[DFT (PBEsol)] Ga4AlP2Sb3 (R3m, #160), on the lattice of Ga4AlAs2Sb3: average nearest-neighbor distance = 2.508 Å, average distance from the P site to its 4 nearest neighbors = 2.490 Å
[DFT (LDA)] Ba3Sn2 (P43212, #96), -0.5% uniaxial strain along [001]: harmonic average of the effective mass of holes over crystal directions = 0.796 mₑ, strain energy = 0.171 meV atom⁻¹, uniaxial tensile stress (negative in compression) = -0.257 GPa